Computed values

- amorphous In-Ga-Zn oxide (In:Ga:Zn = 5:1:3), O atom (bonded to 3 In; 3.19 Å from the defect) at an O vacancy holding two H (charge 0; as two H on metals; the missing O was bonded to 2 In, 1 Ga and 1 Zn; nearest metals Zn at 2.1 Å, Ga at 2.1 Å, In at 2.2 Å, In at 2.3 Å and In at 3.4 Å): r2SCAN (remark: not checked against measurements; a learned potential made the glass; with the core hole its sign may differ) initial-state O 1s binding-energy shift (relative to its element's mean in the defect-free film) -0.19 eV, initial-state O 1s binding-energy shift (relative to the same atom without the defect) -0.07 eV
- amorphous In-Ga-Zn oxide (In:Ga:Zn = 2:3:1), O atom (bonded to 2 In and 2 Ga; 3.59 Å from the defect) at interstitial H (charge -1; as a hydroxyl; nearest metals Ga at 2.4 Å, Zn at 2.6 Å, In at 2.8 Å, Ga at 3.0 Å and Ga at 3.1 Å): r2SCAN (remark: not checked against measurements; a learned potential made the glass; metals trap two of the electrons, and in HSE06 such forms are almost never as stable as charge +1; includes a lasting rearrangement of the glass; without the cell's charged background, about 0.2 eV higher per unit of positive charge; with the core hole its sign may differ) initial-state O 1s binding-energy shift (relative to its element's mean in the defect-free film) 0.40 eV, initial-state O 1s binding-energy shift (relative to the same atom without the defect) -0.05 eV
- amorphous multicomponent oxide with In, Ga and Zn cations in a mole ratio of 3:1:1, O atom (bonded to 2 In and 1 Ga; 3.08 Å from the defect) at an O vacancy with one H 2.9 Å away (charge -1; as H on metal; the missing O was bonded to 2 In, 1 Ga and 1 Zn; the metals nearest to the vacant site are Ga at 1.4 Å, In at 2.0 Å, In at 2.2 Å, Zn at 2.4 Å and Ga at 3.2 Å): r2SCAN (remark: not checked against measurements; a learned potential made the glass; the structure isn't a minimum in HSE06; it may ionize in a larger cell; metals trap two of the electrons, and in HSE06 such forms are almost never as stable as charge +1; without the cell's charged background, about 0.2 eV higher per unit of positive charge; with the core hole its sign may differ) initial-state O 1s binding-energy shift (relative to its element's mean in the defect-free film) -0.07 eV, initial-state O 1s binding-energy shift (relative to the same atom without the defect) 0.00 eV
- amorphous multicomponent oxide with In, Ga and Zn cations in a mole ratio of 1:1:2, O atom (of a hydroxyl; neighbours Zn at 1.97 Å (which has 4 O), Zn at 2.00 Å (4 O), Zn at 2.38 Å (4 O); H at 0.982 Å; 0.98 Å from the defect) at interstitial H (charge +1; as a hydroxyl; nearest metals Zn at 2.3 Å, Zn at 2.4 Å, Ga at 2.8 Å, Zn at 3.1 Å and Ga at 3.2 Å): r2SCAN (remark: not checked against measurements; a learned potential made the glass; without the cell's charged background, about 0.2 eV higher per unit of positive charge; with the core hole its sign may differ) initial-state O 1s binding-energy shift (relative to its element's mean in the defect-free film) 0.46 eV, initial-state O 1s binding-energy shift (relative to the same atom without the defect) 0.58 eV
- indium gallium oxide (amorphous, 1 In per 2 Ga), O atom (bonded to 2 In and 1 Ga; 2.82 Å from the defect) at an O vacancy (charge 0; the missing O was bonded to 1 In and 3 Ga; nearest metals Ga at 1.6 Å, Ga at 1.7 Å, Ga at 2.3 Å, In at 2.7 Å and Ga at 3.2 Å): r2SCAN (remark: not checked against measurements; a learned potential made the glass; with the core hole its sign may differ) initial-state O 1s binding-energy shift (relative to its element's mean in the defect-free film) -0.43 eV, initial-state O 1s binding-energy shift (relative to the same atom without the defect) 0.18 eV
- gallium zinc oxide (amorphous, 5 Ga per 1 Zn), O atom (bonded to 3 Ga and 1 Zn; 3.70 Å from the defect) at interstitial H (charge -1; as H on metal; nearest metals Ga at 1.5 Å, Ga at 2.4 Å, Ga at 2.6 Å, Ga at 3.0 Å and Ga at 3.1 Å): r2SCAN (remark: not checked against measurements; a learned potential made the glass; usually not the lowest form at this charge; without the cell's charged background, about 0.2 eV higher per unit of positive charge; with the core hole its sign may differ) initial-state O 1s binding-energy shift (relative to its element's mean in the defect-free film) 0.07 eV, initial-state O 1s binding-energy shift (relative to the same atom without the defect) -0.09 eV
- indium gallium oxide (amorphous, 1 In per 5 Ga), O atom (bonded to 3 Ga; 2.71 Å from the defect) at an O vacancy holding one H (charge +1; as H on metal; the missing O was bonded to 1 In and 2 Ga; nearest metals Ga at 1.6 Å, Ga at 2.0 Å, In at 2.5 Å, Ga at 3.3 Å and Ga at 3.6 Å): r2SCAN (remark: not checked against measurements; a learned potential made the glass; without the cell's charged background, about 0.2 eV higher per unit of positive charge; with the core hole its sign may differ) initial-state O 1s binding-energy shift (relative to its element's mean in the defect-free film) -0.53 eV, initial-state O 1s binding-energy shift (relative to the same atom without the defect) 0.14 eV
- indium gallium oxide (amorphous, 3 In per 1 Ga), O atom (bonded to 3 In and 1 Ga; 2.62 Å from the defect) at an O vacancy holding two H (charge +2; as one H on metal and a hydroxyl; the missing O was bonded to 3 In and 1 Ga; nearest metals In at 2.1 Å, Ga at 2.2 Å, In at 2.2 Å, In at 2.5 Å and In at 3.4 Å): r2SCAN (remark: not checked against measurements; a learned potential made the glass; without the cell's charged background, about 0.2 eV higher per unit of positive charge; with the core hole its sign may differ) initial-state O 1s binding-energy shift (relative to its element's mean in the defect-free film) -0.17 eV, initial-state O 1s binding-energy shift (relative to the same atom without the defect) 0.42 eV